* CoSn2(100) (I4/mcm)/HfO2(111) (Fm-3m) interface: r²SCAN+rVV10 minimum interfacial distance 2.19 Å, interfacial dipole shift 0.14 eV
* HfS2(0001) (P-3m1)/WSe2(0001) (P63/mmc) interface: r²SCAN+rVV10 work of interfacial separation 0.27 J m⁻², minimum interfacial distance 3.53 Å, interfacial dipole shift 0.06 eV
* P4/mbm Hf3Si2(110) on F-43m GaSb(110): r²SCAN+rVV10 (remark: this method failed a lab check: work of separation) work of interfacial separation 2.52 J m⁻²
* LaPt2 on 6H-SiC(0001): r²SCAN specific interfacial energy 1.12 J m⁻²
* Si_Ga at the ZrB2(0001)/GaN(0001) interface, at a coverage of 2.85 × 10¹⁴ atoms cm⁻²: r²SCAN (remark: a lone dopant may differ; an idealized interface; this method failed its lab check on Si and Ge) relative energy (Ga site in bulk-like GaN vs. main interface site) 1.34 eV, relative energy for Ga-site substitution in the 5th GaN atomic layer (main interface site taken as zero) 0.61 eV, energy to move the dopant from the main interface site to the Ga site in the third atomic layer of GaN 0.00 eV, E(Ga site, 1st atomic layer of GaN) − E(main interface site) 0.13 eV
* Si2N2O(110) (Cmc21) deposited on GaN(10-10) (P63mc): r²SCAN+rVV10 with HSE06 band edges valence-band offset (Si2N2O minus GaN) -0.28 eV, conduction-band offset (Si2N2O minus GaN) 3.17 eV
* 6H-SiC(000-1) with a RuSb overlayer: r²SCAN specific interfacial energy 1.21 J m⁻²
* P63/mmc Ti2AlN(0001) on C2/m As2Te3(100): r²SCAN+rVV10 minimum interfacial distance 2.47 Å, interfacial dipole shift 0.40 eV
* W(110) on top of Ta3N5(011): r²SCAN+rVV10 with HSE06 band edges n-SBH 0.22 eV
* ZnSiAs2(100) (I-42d)/Si3Ge(110) (P-4m2) [diamond structure (100)] interface, fit 3: r²SCAN+rVV10 minimum distance across the interface 2.31 Å
* Y(0001) on CaF2(110) (fluorite structure): r²SCAN+rVV10 interfacial separation 2.55 Å
* AlGaN2(100) (Pmc21)/WC(11-20) (P-6m2) interface: r²SCAN+rVV10 (remark: an idealized interface; this method failed its lab check) frozen-ion inverse interfacial capacitance -0.2 m²/F, interface contribution to EOT (frozen ions) -0.1 Å
* 4H-SiC(000-1) with a CoIn2 overlayer: r²SCAN with HSE06 band edges (remark: this method failed its lab check) n-SBH 2.06 eV, p-SBH 1.07 eV
* Co(0001) on LaAlO3(11−20) (rhombohedral perovskite structure): r²SCAN+rVV10 interfacial separation 1.64 Å
* LaAl0.75Y0.25O3/KNbO3 heterostructure, (001) orientation, at the in-plane lattice constant of SrTiO3: a dielectric-dependent hybrid + SOC (remark: this method failed a lab check: barrier for electrons) conduction-band offset (KNbO3 minus LaAl0.75Y0.25O3) -3.413 eV
* Mo(110) on top of tetragonal zirconia-type HfO2(101): r²SCAN+rVV10 (remark: this method failed a lab check: a work of adhesion's change between two substrates) work of separation (WoS) 1.87 J m⁻², work of adhesion (capped at twice the metal surface energy) 1.87 J m⁻², wetting angle 116 °